Simulation summary

At the vdW-DF2 level, Au4Ga3Sn3 in P3m1 (remark: doubtful) shows a near-Fermi-level density of states (DOS, window half-width ≈ 0.4 eV) of 0.366 states/eV per atom.
At the PBEsol level, iron-site osmium in PtFeHf4 in #124 (sublattice concentration 1/4) shows a near-Fermi-level density of states (DOS, window half-width ≈ 0.4 eV) of 1.085 states/eV per atom.
At the PBEsol level, palladium-site gold in Pd2BaP in #141 (sublattice concentration 1/16) shows a near-Fermi-level density of states (DOS, window half-width ≈ 0.4 eV) of 0.352 states/eV per atom.
According to r²SCAN, neutral vanadium on the palladium site (site 3 of 5) in Pd14CrV in #123 (supercell size: 32 atoms) has a near-Fermi-level density of states (DOS, window half-width ≈ 0.4 eV) of 1.069 states/eV per atom, a spin polarisation in the vicinity of the Fermi level of 34.72 %, a net μ_spin per cell of 9.971 μB and a largest local magnetic moment (spin contribution) of 3.392 μB.
At the HSE06 level, WLuSr2O6 in #12 shows a near-Fermi-level density of states (DOS, window half-width ≈ 0.4 eV) of 0.321 states/eV per atom.
According to SCAN+rVV10, a neutral Se vacancy (3-fold site) in PdV2S2Se4 in C2/m (27-atom cell) has a near-Fermi-level density of states (DOS, window half-width ≈ 0.4 eV) of 0.309 states/eV per atom, a spin polarisation in the vicinity of the Fermi level of 26.15 %, a net μ_spin per cell of 2.531 μB and a largest local magnetic moment (spin contribution) of 1.043 μB.
According to PBEsol, Ir2Rh3Co5 in P3m1 (remark: doubtful) has a near-Fermi-level density of states (DOS, window half-width ≈ 0.4 eV) of 1.198 states/eV per atom.
At the TM level, Fe (iron) in #225 (remark: doubtful) shows a near-Fermi-level density of states (DOS, window half-width ≈ 0.4 eV) of 1.641 states/eV per atom.
According to HSE06, Cd substituting for Mg in Mg2YPd5 in I4/mmm (1 in 8) has a near-Fermi-level density of states (DOS, window half-width ≈ 0.4 eV) of 0.270 states/eV per atom.
According to r²SCAN, indium-site aluminum in InCo2Y in #51 (sublattice concentration 1/8) has a near-Fermi-level density of states (DOS, window half-width ≈ 0.4 eV) of 0.700 states/eV per atom, a spin polarisation in the vicinity of the Fermi level of -33.58 %, a net μ_spin per cell of 25.93 μB and a largest local magnetic moment (spin contribution) of 1.898 μB.
According to HSE06, a neutral Nb-on-Rh antisite (next to 12 Rh) in NbRh7 in Fm-3m (32-atom cell) has a near-Fermi-level density of states (DOS, window half-width ≈ 0.4 eV) of 0.723 states/eV per atom.
At the r²SCAN level, InRhIrZr in #119 shows a near-Fermi-level density of states (DOS, window half-width ≈ 0.4 eV) of 0.282 states/eV per atom.
According to r²SCAN, TaMoN in P4/nmm has a near-Fermi-level density of states (DOS, window half-width ≈ 0.4 eV) of 0.266 states/eV per atom.
According to HSE12, Rh4BaSi4 in #87 has a near-Fermi-level density of states (DOS, window half-width ≈ 0.4 eV) of 0.255 states/eV per atom.
According to r²SCAN-L, Na substituting for Si in Heusler MnCo2Si in Fm-3m (1 in 8) has a near-Fermi-level density of states (DOS, window half-width ≈ 0.4 eV) of 0.356 states/eV per atom, a spin polarisation in the vicinity of the Fermi level of 87.69 %, a net μ_spin per cell of 37 μB and a largest local magnetic moment (spin contribution) of 3.048 μB.
According to optB88-vdW, cobalt-site nickel (6-fold site) in Co7Hf4Ge6 in #229 (with 14.3% nickel) has a near-Fermi-level density of states (DOS, window half-width ≈ 0.4 eV) of 0.582 states/eV per atom.